Computed values

Crystal & Space group & Method & Result \\
\hline
triclinic C11H10Cl2N2O4 & #2 & r²SCAN+rVV10 & n(C 2p) per atom summed over filled states 2.5; band center ε_2p − E_VBM of occupied C states -5.52 eV; n(H 1s) per atom summed over filled states 0.6; band center ε_1s − E_VBM of occupied H states -6.29 eV; n(O 2p) per atom summed over filled states 4.6; band center ε_2p − E_VBM of occupied O states -4.83 eV \\
monoclinic Re3Rb2S6 & #15 & DFT (r2SCAN) & n(Rb 4p) per atom summed over filled states 6.0; band center ε_4p − E_VBM of occupied Rb states -11.18 eV; n(Re 5d) per atom summed over filled states 5.5; band center ε_5d − E_VBM of occupied Re states -3.43 eV; n(S 3p) per atom summed over filled states 4.6; band center ε_3p − E_VBM of occupied S states -3.28 eV \\
orthorhombic In2CdMg3Gd2La & #38 & DFT (r2SCAN) & n(In 5p) per atom summed over filled states 2.9; E_F-referenced center of mass of the occupied In 5p partial DOS -1.37 eV \\
orthorhombic Bi2ZnMgRb2 & #72 & r²SCAN+rVV10 & n(Bi 6p) per atom summed over filled states 4.7; band center ε_6p − E_VBM of occupied Bi states -1.82 eV \\
trigonal PdNiZnF6 & #163 & r²SCAN+U & n(Zn 3d) per atom summed over filled states 10; band center ε_3d − E_VBM of occupied Zn states -4.01 eV; n(Ni 3d) per atom summed over filled states 8.1; band center ε_3d − E_VBM of occupied Ni states -2.39 eV; n(Pd 4d) per atom summed over filled states 8.3; band center ε_4d − E_VBM of occupied Pd states -1.48 eV \\
tetragonal Sn4Au2Ba & #136 & DFT (r2SCAN) & n(Sn 5p) per atom summed over filled states 2.7; E_F-referenced center of mass of the occupied Sn 5p partial DOS -3.24 eV \\
monoclinic AgBOF2 & #14 & DFT (r2SCAN) & n(F 2p) per atom summed over filled states 5.6; band center ε_2p − E_VBM of occupied F states -4.97 eV \\
orthorhombic Au4ICl3 & #35 & r²SCAN+rVV10 & n(Au 5d) per atom summed over filled states 9.6; band center ε_5d − E_VBM of occupied Au states -3.46 eV; n(I 5p) per atom summed over filled states 5.1; band center ε_5p − E_VBM of occupied I states -2.97 eV; n(Cl 3p) per atom summed over filled states 5.4; band center ε_3p − E_VBM of occupied Cl states -4.37 eV \\
orthorhombic CoSrSi2 & #63 & DFT (r2SCAN) & n(Co 3d) per atom summed over filled states 8.1; E_F-referenced center of mass of the occupied Co 3d partial DOS -1.90 eV; n(Si 3p) per atom summed over filled states 3.1; E_F-referenced center of mass of the occupied Si 3p partial DOS -3.59 eV \\
orthorhombic Ni2Ca2Ge3 & #63 & DFT (r2SCAN) & n(Ni 3d) per atom summed over filled states 8.9; E_F-referenced center of mass of the occupied Ni 3d partial DOS -1.62 eV; n(Ge 4s) per atom summed over filled states 1.5; E_F-referenced center of mass of the occupied Ge 4s partial DOS -8.69 eV; n(Ge 4p) per atom summed over filled states 3.4; E_F-referenced center of mass of the occupied Ge 4p partial DOS -2.79 eV \\
monoclinic MgSc2La6 & #12 & DFT (r2SCAN) & n(La 5d) per atom summed over filled states 2.6; E_F-referenced center of mass of the occupied La 5d partial DOS -0.92 eV; n(La 4f) per atom summed over filled states 0.1; E_F-referenced center of mass of the occupied La 4f partial DOS -0.57 eV; n(Sc 3d) per atom summed over filled states 1.6; E_F-referenced center of mass of the occupied Sc 3d partial DOS -0.72 eV \\
orthorhombic ScLa2BaO5 & #71 & DFT (r2SCAN) & n(Sc 3d) per atom summed over filled states 1.2; E_F-referenced center of mass of the occupied Sc 3d partial DOS -5.65 eV; n(O 2p) per atom summed over filled states 4.9; E_F-referenced center of mass of the occupied O 2p partial DOS -5.04 eV \\
orthorhombic Mo14NbZr & #65 & DFT (r2SCAN) & n(Zr 4d) per atom summed over filled states 3.1; E_F-referenced center of mass of the occupied Zr 4d partial DOS -2.28 eV; n(Nb 4d) per atom summed over filled states 4.1; E_F-referenced center of mass of the occupied Nb 4d partial DOS -2.43 eV; n(Mo 4d) per atom summed over filled states 5.2; E_F-referenced center of mass of the occupied Mo 4d partial DOS -2.71 eV \\
orthorhombic perovskite OsSrO3 & - & DFT (r2SCAN) & n(Os 5d) per atom summed over filled states 5.7; E_F-referenced center of mass of the occupied Os 5d partial DOS -4.20 eV; n(O 2p) per atom summed over filled states 5.1; E_F-referenced center of mass of the occupied O 2p partial DOS -5.26 eV \\
triclinic Tl6SeSF2 & #1 & r²SCAN+rVV10 & n(Tl 6s) per atom summed over filled states 1.7; band center ε_6s − E_VBM of occupied Tl states -4.60 eV; n(Tl 6p) per atom summed over filled states 0.9; band center ε_6p − E_VBM of occupied Tl states -3.17 eV; n(Se 4p) per atom summed over filled states 4.5; band center ε_4p − E_VBM of occupied Se states -1.90 eV \\
YRu2GeSi & I4mm & DFT (r2SCAN) & n(Y 4d) per atom summed over filled states 1.9; E_F-referenced center of mass of the occupied Y 4d partial DOS -2.67 eV; n(Ru 4d) per atom summed over filled states 7.5; E_F-referenced center of mass of the occupied Ru 4d partial DOS -2.36 eV; n(Ge 4s) per atom summed over filled states 1.3; E_F-referenced center of mass of the occupied Ge 4s partial DOS -9.35 eV \\
Ag2CuGaS4 & I-4 & DFT (r2SCAN) & n(Ga 4p) per atom summed over filled states 1.7; n(S 3p) per atom summed over filled states 4.7; E_F-referenced center of mass of the occupied S 3p partial DOS -3.13 eV \\
monoclinic Co3Cu5Sr6Ba2O24 & #3 & r²SCAN+U & n(O 2p) per atom summed over filled states 5.0; E_F-referenced center of mass of the occupied O 2p partial DOS -2.26 eV \\
triclinic CsK2Fe3P4O14Cl & #2 & r²SCAN+U & n(P 3p) per atom summed over filled states 1.1; band center ε_3p − E_VBM of occupied P states -6.89 eV; n(O 2p) per atom summed over filled states 5.1; band center ε_2p − E_VBM of occupied O states -4.63 eV; n(Cl 3p) per atom summed over filled states 5.7; band center ε_3p − E_VBM of occupied Cl states -2.35 eV \\
triclinic C2H3N3O4SZn & #2 & r²SCAN+rVV10 & n(N 2p) per atom summed over filled states 3.6; band center ε_2p − E_VBM of occupied N states -5.06 eV; n(H 1s) per atom summed over filled states 0.6; band center ε_1s − E_VBM of occupied H states -7.24 eV; n(S 3p) per atom summed over filled states 1.2; band center ε_3p − E_VBM of occupied S states -5.97 eV \\
triclinic C9H10Cl2N2 & #2 & r²SCAN+rVV10 & n(C 2p) per atom summed over filled states 2.8; band center ε_2p − E_VBM of occupied C states -5.13 eV; n(H 1s) per atom summed over filled states 0.6; band center ε_1s − E_VBM of occupied H states -6.29 eV; n(N 2p) per atom summed over filled states 3.7; band center ε_2p − E_VBM of occupied N states -7.28 eV \\
triclinic C14H13NO2 & #2 & r²SCAN+rVV10 & n(C 2p) per atom summed over filled states 2.7; band center ε_2p − E_VBM of occupied C states -5.25 eV; n(H 1s) per atom summed over filled states 0.6; band center ε_1s − E_VBM of occupied H states -6.20 eV; n(O 2p) per atom summed over filled states 4.5; band center ε_2p − E_VBM of occupied O states -5.00 eV \\
Heusler PbPd2Y & #225 & DFT (r2SCAN) & n(Y 4d) per atom summed over filled states 2.0; E_F-referenced center of mass of the occupied Y 4d partial DOS -2.76 eV; n(Pd 4d) per atom summed over filled states 9.4; E_F-referenced center of mass of the occupied Pd 4d partial DOS -3.08 eV; n(Pb 6s) per atom summed over filled states 1.5; E_F-referenced center of mass of the occupied Pb 6s partial DOS -9.12 eV \\
tetragonal SnMgLa & #129 & DFT (r2SCAN) & n(Sn 5p) per atom summed over filled states 3.6; E_F-referenced center of mass of the occupied Sn 5p partial DOS -2.47 eV \\
tetragonal Pd7MnSb2Te2 & #139 & DFT (r2SCAN) & n(Sb 5p) per atom summed over filled states 3.2; E_F-referenced center of mass of the occupied Sb 5p partial DOS -3.35 eV; n(Te 5s) per atom summed over filled states 1.8; E_F-referenced center of mass of the occupied Te 5s partial DOS -11.60 eV; n(Te 5p) per atom summed over filled states 4.1; E_F-referenced center of mass of the occupied Te 5p partial DOS -3.39 eV \\
tetragonal W10GeSi5 & #97 & DFT (r2SCAN) & n(W 5d) per atom summed over filled states 5.2; E_F-referenced center of mass of the occupied W 5d partial DOS -3.51 eV; n(Ge 4s) per atom summed over filled states 1.2; E_F-referenced center of mass of the occupied Ge 4s partial DOS -11.20 eV; n(Ge 4p) per atom summed over filled states 2.9; E_F-referenced center of mass of the occupied Ge 4p partial DOS -5.73 eV \\
orthorhombic Al3Ga2Zn3 & #63 & DFT (r2SCAN) & n(Zn 3d) per atom summed over filled states 9.9; E_F-referenced center of mass of the occupied Zn 3d partial DOS -7.85 eV; n(Ga 4s) per atom summed over filled states 1.2; E_F-referenced center of mass of the occupied Ga 4s partial DOS -6.14 eV; n(Ga 4p) per atom summed over filled states 2.3; E_F-referenced center of mass of the occupied Ga 4p partial DOS -4.28 eV \\
triclinic C20H22F6S2Sb & #2 & r²SCAN+rVV10 & n(H 1s) per atom summed over filled states 0.7; band center ε_1s − E_VBM of occupied H states -5.22 eV; n(S 3p) per atom summed over filled states 3.7; band center ε_3p − E_VBM of occupied S states -3.91 eV; n(F 2p) per atom summed over filled states 5.6; band center ε_2p − E_VBM of occupied F states -4.80 eV \\
C10H16O4S2 & P-1 & r²SCAN+rVV10 & n(C 2p) per atom summed over filled states 2.7; band center ε_2p − E_VBM of occupied C states -5.61 eV; n(H 1s) per atom summed over filled states 0.7; band center ε_1s − E_VBM of occupied H states -5.58 eV; n(O 2p) per atom summed over filled states 4.4; band center ε_2p − E_VBM of occupied O states -4.52 eV \\
cubic ZnCu2Zr3 & #227 & DFT (r2SCAN) & n(Zr 4d) per atom summed over filled states 3.2; E_F-referenced center of mass of the occupied Zr 4d partial DOS -1.53 eV; n(Cu 3d) per atom summed over filled states 9.7; E_F-referenced center of mass of the occupied Cu 3d partial DOS -3.29 eV; n(Zn 3d) per atom summed over filled states 9.9; E_F-referenced center of mass of the occupied Zn 3d partial DOS -7.26 eV \\
monoclinic CoCr3P4 & #6 & DFT (r2SCAN) & n(Cr 3d) per atom summed over filled states 5.1; E_F-referenced center of mass of the occupied Cr 3d partial DOS -2.67 eV; n(Co 3d) per atom summed over filled states 7.9; E_F-referenced center of mass of the occupied Co 3d partial DOS -2.48 eV; n(P 3p) per atom summed over filled states 3.7; E_F-referenced center of mass of the occupied P 3p partial DOS -4.42 eV \\
langasite-type TaGa3Ba3Si2O14 & - & DFT (r2SCAN) & n(Ta 5d) per atom summed over filled states 2.3; band center ε_5d − E_VBM of occupied Ta states -3.13 eV; n(Si 3p) per atom summed over filled states 0.9; band center ε_3p − E_VBM of occupied Si states -3.59 eV; n(O 2p) per atom summed over filled states 5.1; band center ε_2p − E_VBM of occupied O states -1.95 eV \\